Calculated properties

triclinic MgCu2P2O8 (space group P1) by GAM => maximum local spin moment 0.547 μB
rhombohedral LiFeTi2O6 (space group R3) by HSE06 (remark: not the ground state) => single-crystal elastic constant C44 67.61 GPa, maximum local spin moment 4.160 μB, VRH Poisson's ratio 0.287, longitudinal acoustic velocity (polycrystalline average) 8.108 km s⁻¹, speed of sound (shear waves, polycrystal) 4.432 km s⁻¹, Debye temperature ΘD from the average sound velocity 682.9 K
triclinic CaCO3 (space group P-1), (001) face, 12.5 Å film by LDA (remark: doubtful: it includes the strain energy of another functional's geometry) => surface energy 0.59 J/m² [lab value: CaCO3 (R-3c): surface energy = 0.23 J/m² (single crystal, solid-vapour)]
M'-type GdTaO4, substitutional Ti impurity at the Ta site, 12.5% Ti by GAM => net spin magnetization integrated over the cell 55.07 μB, maximum local spin moment 6.765 μB
tetragonal AuCu2 (space group I4_1/amd), (001) face, 11.5 Å film by optB86b-vdW (remark: doubtful: it includes the strain energy of another functional's geometry) => surface energy 1.33 J/m²
Zr5Ru (space group P4/mmm) by PBEsol => V/N 20.4 Å³/atom
NaSrBi, (10-10)-oriented film, about 7 Å thick (on the ordered crystal's own axes), with Ba for the outermost Sr by r²SCAN => ionisation energy 2.72 eV
tetragonal Al2CS (space group I-42d), (110) face, 10.6 Å film by PET-OMat-S+D3(BJ) (machine-learned potential) => surface energy 1.79 J/m²